First-principles data

crystal, system, method, remark, "E_removal (easiest site found, any ligands from the surface) [eV]"
clean (100) surface of tungsten, "removal of one surface atom as W(g), A = 0.80 nm² per surface cell", r2SCAN+rVV10, not checked against measurements; an upper bound; r2SCAN+rVV10's magnetism here may be an artefact, 8.80